DFT results

r²SCAN+rVV10 predicts that a neutral Si atom on C's site in H-covered diamond(110) (1.07 nm² cell) (remark: this method missed its lab check) has a segregation energy from the fifth atomic plane to the topmost plane (negative means favourable) of -2.03 eV, a ΔE(5→2) for segregation between atomic layers (negative if favourable) of -0.81 eV, a segregation energy E_seg in the third atomic layer relative to the fifth (negative if favourable) of -0.19 eV and an energy of segregation from the 5th to the 4th atomic layer (negative when favoured) of -0.04 eV.

HSE06-D3(BJ)//r²SCAN+rVV10 gives a neutral Be atom on Al's site in clean AlN(11-20) (1.07 nm² cell) (remark: r2SCAN+rVV10 missed its lab check; includes a rearrangement of the surface) a segregation energy to the outermost atomic layer referenced to the fifth, negative if favourable of -1.53 eV, a segregation energy from the fifth atomic layer to the second atomic layer (negative if favourable) of -0.47 eV and a segregation energy from the fifth atomic layer to the fourth atomic layer (negative if favourable) of -0.11 eV.

r²SCAN+rVV10 gives a neutral Ge atom on Ga's site in bare A face of GaAs(111) reconstructed with 2×2 periodicity (1.66 nm² slab cell) (remark: this method missed its lab check) a segregation energy from the fifth atomic plane to the topmost plane (negative means favourable) of -0.35 eV and a segregation energy E_seg in the third atomic layer relative to the fifth (negative if favourable) of -0.22 eV.